First-principles data

PBEsol (partly with r2SCAN force constants) + T-matrix and Boltzmann transport predicts that a C$_{\mathrm{O}}$ center in α-Al$_{2}$O$_{3}$ (q = +4, C relaxed into a vacancy–C_i-like complex, phonon–electron scattering omitted, n$_{def}$ = 1 × 10^20 cm^-3) (remark: the same calculation in r2SCAN missed its lab check on dopants that give free carriers; the defect's scattering is probably a little low) has a lattice thermal conductivity at 300 K (perpendicular to c) of 23.6 W/(m K) and a lattice thermal conductivity at 300 K (along c) of 23.9 W/(m K).
HSE06 (partly with r2SCAN force constants) + T-matrix and Boltzmann transport predicts that a S$_{\mathrm{C}}$ center in 4H-CSi (4H structure, h site of the C sublattice, 1e20 uncharged defects per cm³, mean over all directions) (remark: the same calculation in r2SCAN missed its lab check; from a small supercell, whose images affect the defect strongly) has a lattice thermal conductivity at 300 K (with only the defect's mass change) of 372 W/(m K) and a lattice thermal conductivity at 300 K (with only the defect's force-constant change) of 290 W/(m K).
HSE06 (partly with r2SCAN force constants) + T-matrix and Boltzmann transport gives an As$_{\mathrm{Zn}}$ center in rhombohedral zinc indium gallium oxide (ZnInGaO$_{4}$) (space group R3m, No. 160) (ordered cell, q = +3, no phonon-electron scattering, n$_{def}$ = 1e20 cm⁻³, isotropic average) (remark: the same calculation in r2SCAN missed its lab check on dopants that give free carriers; the defect's scattering is probably a little low; the real, disordered material conducts heat much less well) a lattice thermal conductivity at 300 K (with only the defect's force-constant change) of 17.2 W/(m K).
r2SCAN + T-matrix and Boltzmann transport predicts that a Cl$_{\mathrm{C}}$ center in cubic C (space group Fd$\bar{3}$m, No. 227) (net charge: -1, unpaired electrons: 2, free-carrier scattering omitted) (remark: this method missed its lab check on dopants that give free carriers; leaves out scattering by the defect's spin or reorientation; rough, as it's largely extrapolated to long waves) has a lattice thermal conductivity at 300 K (1e21 defects/cm³) of 206 W/(m K).
HSE06 (partly with r2SCAN force constants) + T-matrix and Boltzmann transport gives a Ge$_{\mathrm{Al}}$ center in wurtzite AlN (charge state -1, free-carrier scattering neglected, defect concentration 1 × 10²⁰ cm⁻³, directionally averaged) (remark: the same calculation in r2SCAN missed its lab check on dopants that give free carriers; the defect's scattering is probably a little low) a lattice thermal conductivity at 300 K (with only the defect's force-constant change) of 128 W/(m K).
PBEsol (partly with r2SCAN force constants) + T-matrix and Boltzmann transport gives a Fe$_{\mathrm{i}}$ center in bixbyite In$_{2}$O$_{3}$ (charge state +2, 4 unpaired electrons, free-carrier scattering neglected, defect concentration 1 × 10²⁰ cm⁻³) (remark: the same calculation in r2SCAN missed its lab check on dopants that give free carriers; the defect's scattering is probably a little low; leaves out scattering by the defect's spin or reorientation; may not be converged in the phonon mesh; rough, as an atom is too loosely held to be harmonic) a lattice thermal conductivity at 300 K (with only the defect's force-constant change, as if it had no mass) of 8.22 W/(m K).
r2SCAN + T-matrix and Boltzmann transport gives a H$_{\mathrm{P}}$ center in cubic InP (space group F$\bar{4}$3m, No. 216) (q = +2, H relaxed off-site, no electron–phonon scattering, defect density 1e20 cm⁻³) (remark: this method missed its lab check on dopants that give free carriers; the defect's scattering is probably a little low) a lattice thermal conductivity at 300 K (free paths limited by boundaries to 20 nm) of 3.22 W/(m K), a lattice thermal conductivity at 300 K (free paths limited by boundaries to 100 nm) of 5.59 W/(m K) and a lattice thermal conductivity at 300 K (free paths limited by boundaries to 1000 nm) of 8.58 W/(m K).
r2SCAN + T-matrix and Boltzmann transport predicts that a P$_{\mathrm{Ga}}$ center in corundum-type Ga$_{2}$O$_{3}$ (charge state 0, defect concentration 1×10²⁰ cm⁻³, orientational average) (remark: this method missed its lab check) has a lattice thermal conductivity at 300 K (free paths limited by boundaries to 20 nm) of 5.37 W/(m K), a lattice thermal conductivity at 300 K (free paths limited by boundaries to 100 nm) of 8.08 W/(m K) and a lattice thermal conductivity at 300 K (free paths limited by boundaries to 1000 nm) of 11.8 W/(m K).
HSE06 (partly with r2SCAN force constants) + T-matrix and Boltzmann transport gives a H$_{\mathrm{i}}$ center in hexagonal GaN ([defect] = 1×10²⁰ cm⁻³, q = +1, ignoring scattering from mobile carriers) (remark: the same calculation in r2SCAN missed its lab check on dopants that give free carriers; the defect's scattering is probably a little low; rough, as an atom is too loosely held to be harmonic) a lattice thermal conductivity at 300 K (perpendicular to c) of 109 W/(m K) and a lattice thermal conductivity at 300 K (along c) of 82.2 W/(m K).
r2SCAN + T-matrix and Boltzmann transport gives Bi on Mg's site in MgO (space group Fm-3m) (charge +1, no free-carrier scattering, 1e20 defects/cm³) (remark: this method missed its lab check on dopants that give free carriers; the defect's scattering is probably a little low) a lattice thermal conductivity at 300 K (with only the defect's force-constant change) of 39.7 W/(m K).
r2SCAN + T-matrix and Boltzmann transport gives an Au$_{\mathrm{Si}}$ center in zincblende GeSi (ordered structure, -1 charge state, defect concentration 1×10²⁰ cm⁻³, electron-phonon scattering neglected) (remark: this method missed its lab check on dopants that give free carriers; rough, as its electronic state depends on the k-points; the real, disordered material conducts heat much less well; sensitive to a small gap between the defect's levels) a lattice thermal conductivity at 300 K (with only the defect's mass change) of 41.0 W/(m K) and a lattice thermal conductivity at 300 K (with only the defect's force-constant change) of 33.0 W/(m K).